Calculated properties

1. potassium hexafluorotantalate (KTaF6) [P2/c, no. 13]: r2SCAN+rVV10 D_calc 4.59 g cm⁻³, atomization energy per atom 5.35 eV/atom
2. zinc indium selenide (ZnIn2Se4) [I-4, no. 82]: DD-RSH-CAM with spin-orbit coupling calculated band gap Eg 2.20 eV; vs experiment: band gap = 1.82 eV (defect chalcopyrite, 298 K)